First-principles data

one N atom replacing one O atom in amorphous Ga-Zn oxide (Ga:Zn atomic ratio 5:1) (at an O site with original Ga–O bond lengths of 1.82, 1.84 and 1.95 Å, E_F at the CBM, referenced to ½N2 and ½O2) was studied in HSE06 (remark: a learned potential made the glass; not checked against measurements, and a related check on crystals missed; a single hole may be bound too weakly; one site in one model; may include the glass's own relaxation), where its formation energy (charge 0) equals 4.57 eV.
Si_i in bixbyite Y2O3 (chemical potentials referenced to the elemental phases) was studied in rev-vdW-DF2 with HSE06 band edges (remark: a lower state may be missing; an unsure finite-size correction; not checked against measurements), where its formation energy with Fermi level in mid gap equals 1.24 eV and its most stable charge with Fermi level in mid gap equals 4 e.
Within r2SCAN+rVV10, HNMe2 adsorbed on chlorinated rutile TiO2(110), with 2.6 terminal Cl and 2.6 bridging Cl per nm² (molecularly adsorbed at 0.87 per nm²) is found to have a shortest bond from adsorbate N to surface Ti of 2.28 Å, a shortest hydrogen bond (N-H···Cl, from the adsorbate's H to the acceptor) of 2.58 Å, a largest change in C-N bond length on adsorption of 0.034 Å, a largest change in C-H bond length on adsorption of -0.010 Å and a largest change in N-H bond length on adsorption of 0.010 Å.
Zr_Hf in polar orthorhombic HfO2 (Pca2_1) was studied in r²SCAN, where its distance from the Zr atom to its nearest neighbour, O (charge -4) equals 2.09 Å and its displacement of the Zr atom from the lattice site (charge -4) equals 0.46 Å.
Fe_Si in 4H-SiC (4H polytype, charge -1, spin 5/2, on the hexagonal site of Si, about C3v symmetry, nucleus: Fe with 4 C at 2.00 to 2.01 Å, part of the defect and with the most spin) was studied in HSE06 (remark: transition-metal guests' couplings missed their lab check; the orbital term is left out, and may be large), where its principal ⁵⁷Fe hyperfine value (smallest in size) equals -10.6 MHz, its principal ⁵⁷Fe hyperfine value (middle in size) equals -10.6 MHz, its principal ⁵⁷Fe hyperfine value (largest in size) equals -10.6 MHz and its core-polarization part of the isotropic ⁵⁷Fe hyperfine coupling equals -25.1 MHz.
Within LAK + Boltzmann transport with a constant mean free path, PbTa3S6 (P6_3/mcm) (after r2SCAN structural relaxation) (remark: the same calculation in r2SCAN missed its lab check; so anisotropic that a polycrystal's value can lie far from the mean) is found to have an ordinary weak-field Hall coefficient at 295 K (negative if electron-like) (field along a) of 8.89 ×10⁻¹⁰ m³/C, an ordinary weak-field Hall coefficient at 295 K (negative if electron-like) (field along c) of 16.4 ×10⁻¹⁰ m³/C and an ordinary weak-field Hall coefficient at 295 K (negative if electron-like) (averaged over directions) of 11.4 ×10⁻¹⁰ m³/C.
An O atom (of a hydroxyl; neighbours Ga at 1.91 Å (which has 4 O), Zn at 2.02 Å (4 O), Zn at 2.21 Å (4 O); H at 1.015 Å; 1.01 Å from the defect) at interstitial H (charge -1; as a hydroxyl; nearest metals Zn at 2.2 Å, Ga at 2.3 Å, Zn at 2.5 Å, Zn at 2.6 Å and Zn at 2.7 Å) in amorphous GaZnO_x (Ga/Zn = 1/5) was studied in LAK ΔSCF on r2SCAN geometries (remark: a learned potential made the glass; metals trap two of the electrons, and in HSE06 such forms are almost never as stable as charge +1; includes a lasting rearrangement of the glass; without the cell's charged background, about 0.2 eV higher per unit of positive charge), where its core-level O 1s binding-energy shift (relative to its element's mean in the defect-free film) equals 1.24 eV.
One He atom in hydrogenated amorphous SiCN with 39 atomic percent hydrogen (simulated as Si36N22C28H54) (energetically preferred site in one glass model, centered 2.45 Å from the nearest atom of the unperturbed network, closest approach He–H at 2.53 Å, guest at rest) was studied in r2SCAN+rVV10 (remark: the glass is a bond-switching model), where its harmonic wavenumber of the guest with the glass held still (highest mode) equals 130 cm-1, its harmonic wavenumber of the guest with the glass held still (2nd highest mode) equals 80 cm-1 and its harmonic wavenumber of the guest with the glass held still (3rd highest mode) equals 70 cm-1.